Calculated properties

| Crystal | Space group | System | Theory | Result | experiment |
|---|---|---|---|---|---|
| Pd2CuAl3 | P4/mmm | - | DFT-r2SCAN | lattice constant a 3.030 Å; lattice constant c 9.011 Å; density 7.173 g/cm³; mean distance to the nearest neighbour 2.607 Å; shortest distance between two atoms 2.589 Å | - |
| Ca2AgCu4As3 | P-4m2 | - | DFT-r2SCAN | lattice constant a 4.116 Å; lattice constant c 10.41 Å | - |
| Al2 Sb1 Zr5 | Fmmm | - | DFT-r2SCAN | lattice constant a 10.38 Å; lattice constant b 10.38 Å; lattice constant c 12.58 Å | - |
| C1 F1 O3 Tl3 | P6₃/m | point defect Ge(C), substitution level 1/4 | DFT-r2SCAN | lattice constant a 7.648 Å; lattice constant c 6.015 Å; mean distance from the doped site to its 3 nearest neighbours 1.693 Å; change in volume per atom 3.624 % | - |
| wolframite-type GaNbO₄ | - | - | DFT-HSE06 | lattice constant a 4.602 Å; lattice constant b 5.570 Å; lattice constant c 4.940 Å; density 5.944 g/cm³; mean distance to the nearest neighbour 1.913 Å; β of the conventional cell 90.65 ° | - |
| Sb2Se2Te | R3m | Ir substituting for Sb (next to 6 Se), 1 in 14 | r2SCAN+rVV10 | lattice constant a 4.092 Å; lattice constant c 29.39 Å; mean distance from the doped site to its 6 nearest neighbours 2.537 Å; change in volume per atom -1.844 % | - |
| Ir3 Ni3 Zr2 | Pmmm | point defect Co(Ni) (next to 6 Ir, 2 Ni and 4 Zr), substitution level 1/12 | DFT-r2SCAN | lattice constant a 3.869 Å; lattice constant b 3.883 Å; lattice constant c 7.607 Å; mean distance from the doped site to its 12 nearest neighbours 2.717 Å; change in volume per atom -0.077 % | - |
| Cs1 Te3 Y1 Zn1 | Cmcm | point defect Bi(Te) (6-fold site), substitution level 1/18 | DFT-r2SCAN | lattice constant a 4.366 Å; lattice constant b 17.25 Å; lattice constant c 11.75 Å; mean distance from the doped site to its nearest neighbour 2.689 Å; change in volume per atom -0.217 % | - |
| O7 V2 Y2 | C2/m | - | DFT-r2SCAN | lattice constant a 6.689 Å; lattice constant b 9.394 Å; lattice constant c 5.130 Å | - |
| Sn1 Ti2 | P6₃/mmc | - | DFT-r2SCAN | lattice constant a 4.735 Å; lattice constant c 5.620 Å; density 6.527 g/cm³; mean distance to the nearest neighbour 2.759 Å; shortest distance between two atoms 2.734 Å | a = 4.653, c = 5.7 Å (Ni2In type) |
| Cd2 Hg1 Mg2 Te5 | Cm | point defect P(Te) (next to 2 Hg and 2 Mg), substitution level 1/15 | DFT-r2SCAN | lattice constant a 7.904 Å; lattice constant b 22.90 Å; lattice constant c 4.587 Å; mean distance from the doped site to its 4 nearest neighbours 2.491 Å; change in volume per atom -2.197 % | - |
| Ni1 Zn3 Zr4 | P4/mmm | point defect Hg(Zn) (site 2 of 2), substitution level 1/12 | DFT-r2SCAN | lattice constant a 3.286 Å; lattice constant c 13.38 Å; mean distance from the doped site to its 8 nearest neighbours 2.948 Å; change in volume per atom 1.291 % | - |